Calculated properties

formula & symmetry & method & result \\
\hline
FeTc2O8 & C2/m, No. 12 & hybrid DFT (HSE06) & theoretical E_g^dir 1.11 eV \\
C4H12BrP & P6_3mc, No. 186 & r2SCAN+rVV10 & theoretical E_g^dir 4.95 eV \\
KSrNpCl6 & P-31c, No. 163 & r2SCAN+U & theoretical E_g^dir 2.94 eV; theoretical E_g (with SOC) 2.75 eV \\
Zn2P4O12·8H2O & P-1 & hybrid DFT (HSE06) & theoretical E_g^dir 7.11 eV; theoretical E_g (with SOC) 6.97 eV \\
KInPu2Cl8 & P2/m & hybrid DFT (HSE06) & theoretical E_g^dir 2.35 eV \\
BaCe2CoN4 & Cmcm, No. 63 & DFT (r2SCAN) & theoretical E_g^dir 0.59 eV \\
CsPbScI6 & P312, No. 149 & r2SCAN+rVV10 & theoretical E_g^dir 2.73 eV; theoretical E_g (with SOC) 2.38 eV \\
Gd(OH)2Br & P2_1/m, No. 11 & hybrid DFT (HSE06) & theoretical E_g^dir 5.30 eV \\
KAgPuBr5 & C2/c & hybrid DFT (HSE06) & theoretical E_g^dir 3.19 eV \\
IrTe6I3 & R-3c, No. 167 & hybrid DFT (HSE06) & theoretical E_g^dir 1.30 eV; theoretical E_g (with SOC) 1.14 eV; theoretical lowest direct bandgap including spin-orbit interaction 1.16 eV \\
CuZrI6 & C2, No. 5 & hybrid DFT (HSE06) & theoretical E_g^dir 1.05 eV \\
LuBi3O4Cl4 & Amm2, No. 38 & hybrid DFT (HSE06) & theoretical E_g^dir 3.85 eV; theoretical E_g (with SOC) 3.40 eV; theoretical lowest direct bandgap including spin-orbit interaction 3.40 eV \\